DFT results

Crystal	Space group	Theory	Bulk modulus [GPa]	expt.
euclase (BeAlSiO4(OH))	-	SCAN	160	bulk modulus 159 GPa (euclase, single crystal, isothermal, pressure derivative assumed 4, static compression)
LuMnO3	P63cm	PBEsol	173	-
rock-salt strontium monoselenide	Fm-3m	revPBE+D3	44	bulk modulus 45 GPa
wolframite indium orthotantalate	-	LAK	187	bulk modulus 179 GPa (wolframite)